Simulation summary

r2SCAN predicts that interstitial Ru in ZrSiO4 in I41/amd has a Q_Bader(Ru), q = -2 of -0.88 e.